First-principles data

r2SCAN+rVV10 run on GeSi7C8 (space group P63mc), (11-20) surface, against: water finished: semilocal ionisation energy = 6.04 eV, semilocal electron affinity = 3.52 eV
r2SCAN+rVV10 run on RbKBi(BO₃)(CO₃) (space group R-3m), (0001) slab, against: Si finished: semilocal ionisation energy = 3.84 eV, semilocal electron affinity = 0.06 eV
r2SCAN+rVV10 run on (001) MnV₄O₈(AsO₄)₃ surface (space group P-4) finished: semilocal ionisation energy = 7.95 eV, semilocal electron affinity = 6.78 eV
r2SCAN+rVV10 run on GeWO4 (space group C2/m), (100) surface, against: TiO2 finished: semilocal ionisation energy = 4.19 eV, semilocal electron affinity = 3.97 eV